Calculated properties

| Crystal | Case | Method | Remark | Result |
|---|---|---|---|---|
| gas-phase reaction Cr(C6H6)2 → Cr(C6H6) + C6H6 | - | a collision-limit estimate on CCSD(T)//PBE0-D3(BJ) | not checked against measurements | log10(k∞,max/s⁻¹) at 200 °C -14.3; log10(k∞,max/s⁻¹) at 300 °C -8.0; log10(k∞,max/s⁻¹) at 400 °C -3.6 |
| gas-phase reaction BH2Br → BHBr + H | - | a collision-limit estimate on CCSD(T)//PBE0-D3(BJ) | not checked against measurements | log10(k∞,max/s⁻¹) at 200 °C -31.1; log10(k∞,max/s⁻¹) at 300 °C -22.7; log10(k∞,max/s⁻¹) at 400 °C -16.8 |
| the gas-phase reaction MnCp(CO)2(thf) → MnCp(CO)2 + THF | thf: tetrahydrofuran | a collision-limit estimate on ωB97M-V//PBE0-D3(BJ) | not checked against measurements; unsure, as CCSD(T) disagrees; a ground state's spin is unsure | log10(k∞,max/s⁻¹) at 200 °C 11.5; log10(k∞,max/s⁻¹) at 300 °C 13.0 |
| gas-phase reaction Si(CF3)Cl3 → Si(CF3)Cl2 + Cl | - | a collision-limit estimate on CCSD(T)//PBE0-D3(BJ) | not checked against measurements | log10(k∞,max/s⁻¹) at 200 °C -32.8; log10(k∞,max/s⁻¹) at 300 °C -24.0; log10(k∞,max/s⁻¹) at 400 °C -17.8 |
| gas-phase reaction ZrMe(NMe2)3 → Zr(NMe2)3 + Me | - | a collision-limit estimate on r²SCAN-D4//PBE0-D3(BJ) | not checked against measurements | log10(k∞,max/s⁻¹) at 200 °C -13.4; log10(k∞,max/s⁻¹) at 300 °C -7.9; log10(k∞,max/s⁻¹) at 400 °C -4.1 |
| gas-phase reaction [BeH2]2 → 2 BeH2 | - | a collision-limit estimate on ωB97M-V//PBE0-D3(BJ) | not checked against measurements | log10(k∞,max/s⁻¹) at 200 °C 2.5; log10(k∞,max/s⁻¹) at 300 °C 4.8; log10(k∞,max/s⁻¹) at 400 °C 6.5 |
| the gas-phase reaction Zn(acac)2(NH3) → Zn(acac)2 + NH3 | acac: acetylacetonato | a collision-limit estimate on ωB97M(2)//PBE0-D3(BJ) | not checked against measurements; at the collision or kT/h limit | log10(k∞,max/s⁻¹) at 400 °C 13.1 |
| gas-phase reaction CoCl2(py) → CoCl2 + pyridine | py: pyridine | a collision-limit estimate on PBE0-D3(BJ) | not checked against measurements | log10(k∞,max/s⁻¹) at 200 °C 3.7; log10(k∞,max/s⁻¹) at 300 °C 6.1; log10(k∞,max/s⁻¹) at 400 °C 7.8 |
| the gas-phase reaction GaCl3(NH2Me) → GaCl3 + MeNH2 | - | a collision-limit estimate on r²SCAN-D4//PBE0-D3(BJ) | not checked against measurements | log10(k∞,max/s⁻¹) at 200 °C 1.7; log10(k∞,max/s⁻¹) at 300 °C 4.5; log10(k∞,max/s⁻¹) at 400 °C 6.5 |
| gas-phase reaction AuMe3(SMe2) → AuMe3 + Me2S | - | a collision-limit estimate on r²SCAN-D4//PBE0-D3(BJ) | not checked against measurements | log10(k∞,max/s⁻¹) at 200 °C 5.6; log10(k∞,max/s⁻¹) at 300 °C 7.8; log10(k∞,max/s⁻¹) at 400 °C 9.4 |
| the gas-phase reaction [Nb(NH2)5]2 → 2 Nb(NH2)5 | - | a collision-limit estimate on CCSD(T)//PBE0-D3(BJ) | not checked against measurements | log10(k∞,max/s⁻¹) at 200 °C 6.4; log10(k∞,max/s⁻¹) at 300 °C 9.1; log10(k∞,max/s⁻¹) at 400 °C 10.9 |
| gas-phase reaction [AlMe2(NH2)]2 → 2 AlMe2(NH2) | - | a collision-limit estimate on r²SCAN-D4//PBE0-D3(BJ) | not checked against measurements | log10(k∞,max/s⁻¹) at 200 °C -6.1; log10(k∞,max/s⁻¹) at 300 °C -1.6; log10(k∞,max/s⁻¹) at 400 °C 1.6 |
| gas-phase reaction Be(NEt2)2 → Be(NEt2) + NEt2 | - | a collision-limit estimate on PBE0-D3(BJ) | not checked against measurements | log10(k∞,max/s⁻¹) at 200 °C -25.9; log10(k∞,max/s⁻¹) at 300 °C -17.9; log10(k∞,max/s⁻¹) at 400 °C -12.3 |
| gas-phase reaction Sc(C5Me5)3 → Sc(C5Me5)2 + C5Me5 | - | a collision-limit estimate on r²SCAN-D4//PBE0-D3(BJ) | not checked against measurements; at the collision or kT/h limit | log10(k∞,max/s⁻¹) at 300 °C 13.1; log10(k∞,max/s⁻¹) at 400 °C 13.1 |
| gas-phase reaction SnMe3(NHEt) → SnMe3 + NHEt | - | a collision-limit estimate on ωB97M(2)//PBE0-D3(BJ) | not checked against measurements | log10(k∞,max/s⁻¹) at 200 °C -14.1; log10(k∞,max/s⁻¹) at 300 °C -8.4; log10(k∞,max/s⁻¹) at 400 °C -4.3 |
| the gas-phase reaction GeH3(OEt) → GeH2(OEt) + H | - | a collision-limit estimate on ωB97M-V//PBE0-D3(BJ) | not checked against measurements | log10(k∞,max/s⁻¹) at 200 °C -20.9; log10(k∞,max/s⁻¹) at 300 °C -14.2; log10(k∞,max/s⁻¹) at 400 °C -9.6 |